DFT results

Calculations on tetragonal Zr₄AuCu (space group #97) with LDA (remark: doubtful: it includes the strain energy of another functional's geometry) yield an E_f of -0.26 eV atom⁻¹.

With HSE06, we obtain for FeNi4 (space group I4/m) (remark: doubtful: it includes the strain energy of another functional's geometry) an E_f of -0.13 eV atom⁻¹.

With r²SCAN+rVV10, we obtain for Sc6SnGeSe4 (space group C2/m) (remark: doubtful: it includes the strain energy of another functional's geometry) an E_f of -1.52 eV atom⁻¹.

With SevenNet-0+D3(BJ) (machine-learned potential), we obtain for trigonal Ga₆Te₂Se₃S (space group #156) an E_f of -0.48 eV atom⁻¹.

With MACE-MPA-0 (machine-learned potential), we obtain for cubic Ba₂AsTaO₆ (space group #225) an E_f of -2.61 eV atom⁻¹.

Calculations on CoCu2Al3 (space group P-3m1) with MACE-MPA-0 (machine-learned potential) yield an E_f of -0.33 eV atom⁻¹.

With PET-OMat-S (machine-learned potential), we obtain for ScNbZn4 (space group F-43m) an E_f of -0.19 eV atom⁻¹.

Calculations on monoclinic Ti₄Ru₃Cu (space group #12) with PBEsol yield an E_f of -0.57 eV atom⁻¹.

With SevenNet-0 (machine-learned potential), we obtain for orthorhombic MnFe₅Pt₆ (space group #65) (remark: not the ground state) an E_f of -0.16 eV atom⁻¹.

Calculations on monoclinic Al₃BN₂Sb₂ (space group #6) with BEEF-vdW (remark: doubtful: it includes the strain energy of another functional's geometry) yield an E_f of -0.23 eV atom⁻¹.

Calculations on CuInHf2O6 (space group R3) with MACE-MPA-0 (machine-learned potential) yield an E_f of -2.61 eV atom⁻¹.

With r²SCAN, we obtain for trigonal RbLiPbF₆ (space group #149) an E_f of -2.63 eV atom⁻¹.